First-principles data

Ag5CuSn2 [Pmm2] (-0.75% uniaxial strain along [100]) was studied in DFT (PBEsol), where its longest Ag–X distance (X = first-shell neighbor) equals 3.020 Å and its mean transverse strain ε_trans equals 0.261 %.